Calculated properties

Compound & Case & Functional & Remark & Theoretical E$_{g}$(doped) − E$_{g}$(undoped), taken between host-like band edges [eV] \\
\hline
crystalline GaAlAs$_{2}$ (P-4m2) with 6.8×10²⁰ cm⁻³ of C impurities at 3.12% As-site occupancy & non-SOC calculation, ordered alloy host at its undoped r2SCAN lattice constants, periodic neutral impurity array & TASK on r2SCAN geometries & the same calculation in HSE06 missed its lab check & -0.040 \\
Si-substituted GaSb (F-43m, Ga-site dopant fraction 6.25%, dopant concentration 1.1×10²¹ cm⁻³) & periodic doping, neutral charge state, lattice vectors held at pristine r2SCAN+rVV10 values, SOC off & r²SCAN & the same calculation in HSE06 missed its lab check & -0.084 \\